Computed values

With r2SCAN+SOC, we obtain for CaAu₄Ag₂(101) in I4/mmm (12.8 Å thick film) (remark: doubtful: it includes the strain energy of another functional's geometry) a specific surface energy of 1.0 J/m2.

Calculations on the (001) surface of La3PSe2 in Immm (6.4 Å film) with r²SCAN yield a specific surface energy of 0.8 J/m2.

With HSE06, we obtain for Sc₅IrNi₄(110) in P4/mmm (8.8 Å thick film) (remark: doubtful: it includes the strain energy of another functional's geometry) a specific surface energy of 1.4 J/m2.

With HSE06, we obtain for CsNa₂F₃(010) in Immm (11.4 Å thick film) a specific surface energy of 0.3 J/m2.

Calculations on ZrCuSi(001) in Pnma (3.6 Å thick film) with r2SCAN+SOC (remark: doubtful: it includes the strain energy of another functional's geometry) yield a specific surface energy of 2.1 J/m2.

Calculations on Ge₃C₂(110) in Imm2 (11.4 Å thick film) with SevenNet-l3i5 (machine-learned potential) yield a specific surface energy of 1.3 J/m2.

Calculations on ordered Ba₀.₇₅Ca₀.₂₅(11-20) in P-6m2 (6.3 Å thick film) with WC (remark: doubtful: it includes the strain energy of another functional's geometry) yield a specific surface energy of 0.4 J/m2.

With r2SCAN+rVV10, we obtain for Na₄InBr₅(110) in I4/m (13.5 Å thick film) a specific surface energy of 0.3 J/m2.

Calculations on Sc₂WBiO₈(010) in Cmmm (3.4 Å thick film) with PBEsol yield a specific surface energy of 0.9 J/m2.

With HISS, we obtain for Mg₂PdAu₈(110) in C2/m (11.6 Å thick film) (remark: doubtful: it includes the strain energy of another functional's geometry) a specific surface energy of 1.2 J/m2.

Calculations on NbWMo₂(110) in F-43m (4.5 Å thick film) with PBEsol yield a specific surface energy of 3.0 J/m2.

With PBEsol, we obtain for ordered Sr₀.₅Ca₀.₅Ga(010) in Amm2 (4.1 Å thick film) a specific surface energy of 0.7 J/m2.

Calculations on Ti₄AlC₂S(11-20) in P-6m2 (4.7 Å thick film) with PBEsol yield a specific surface energy of 2.6 J/m2.

Calculations on the (010) surface of Pt5Al in Cmmm (17.5 Å film) with BEEF-vdW yield a specific surface energy of 1.6 J/m2.

With HSE06, we obtain for ThPt₂(001) in I4/mmm (21.5 Å thick film) (remark: doubtful: it includes the strain energy of another functional's geometry) a specific surface energy of 1.2 J/m2.

Calculations on WPd₂Ag(110) in P4/mmm (7.9 Å thick film) with HSE06 (remark: doubtful: it includes the strain energy of another functional's geometry) yield a specific surface energy of 1.7 J/m2.